DFT results

compound, space group, system, method, result
Ba3N4, No. 5, "wavelength: 633, thickness: 10", r2SCAN meta-GGA, minimum ħω_p over polarizations 0.60 eV; transparency bandwidth above the lowest plasmon energy 0.00 eV; reflectivity at 633 nm 49 %; plasmonic quality factor −ε_1/ε_2 at 633 nm 0.00; perceptual lightness L* 70; CIE a* 0.00
MgPt2ZnSn2, No. 115, -, r2SCAN+rVV10, volume per atom 20 Å^3/atom
caesium auride oxide, No. 221, -, r2SCAN+rVV10, total magnetic moment per atom 0.0 μB per atom
Nb2Mo2O11, No. 5, -, r2SCAN+rVV10, calculated bandgap energy 2.2 eV